First-principles data

We ran DFT-LDA on ordered ScTe0.5Se0.5 (P-6m2) and found that its density of states within about 0.2 eV of the Fermi energy is 0.690 states/eV per atom, its mean Fermi speed is 3.092 10⁵ m/s, its Hill shear modulus is 49.98 GPa, its isotropic Young's modulus in the Voigt–Reuss–Hill (VRH) scheme is 125.5 GPa, its elastic stiffness c11 is 126.8 GPa and its elastic stiffness c12 is 43.81 GPa. When MnFe2Si (Fm-3m) is calculated with v2-sregTM, the density of states within about 0.2 eV of the Fermi energy is 0.977 states/eV per atom, the mean Fermi speed is 1.336 10⁵ m/s, the spin polarisation in the vicinity of the Fermi level is 99.10 % and the maximum atom-resolved spin moment is 2.415 μB. When Sc2Cu3Zn (P-3m1) (on the lattice of Sc2Ir3Zn) is calculated with HSE06 hybrid DFT, the density of states within about 0.2 eV of the Fermi energy is 0.504 states/eV per atom. When CuAg2SnTe4 (I-42m) is calculated with GGA-PBEsol, the density of states within about 0.2 eV of the Fermi energy is 0.450 states/eV per atom. We ran GGA-PBEsol on HfTaB4 (P6/mmm) and found that its density of states within about 0.2 eV of the Fermi energy is 0.207 states/eV per atom, its free-carrier plasma energy averaged over all directions is 7.363 eV, its free-carrier plasma energy in the ab plane is 7.533 eV, its Drude plasma energy ħω_p along the c axis is 7.011 eV, its directionally averaged resistivity–mean free path product is 8.924 10⁻¹⁶ Ω m² and its basal-plane resistivity scaling figure of merit (ρ0λ) is 8.568 10⁻¹⁶ Ω m². We ran GGA-PBEsol on Ta2GaC MAX phase (+2.4% biaxial strain in the (0001) plane, other dimensions held) and found that its density of states within about 0.2 eV of the Fermi energy is 0.414 states/eV per atom, its strain energy is 21.83 meV per atom and its average in-plane normal stress (+ tensile, − compressive) is 9.883 GPa. When Si3C (P3m1) is calculated with GGA-PBEsol, the density of states within about 0.2 eV of the Fermi energy is 0.251 states/eV per atom, the mean Fermi speed is 5.556 10⁵ m/s, the free-carrier plasma energy averaged over all directions is 3.959 eV, the free-carrier plasma energy in the ab plane is 4.454 eV, the Drude plasma energy ħω_p along the c axis is 2.714 eV and the directionally averaged resistivity–mean free path product is 18.85 10⁻¹⁶ Ω m². We ran optB86b-vdW on Ta4InGeN2 (P-6m2) and found that its density of states within about 0.2 eV of the Fermi energy is 0.426 states/eV per atom.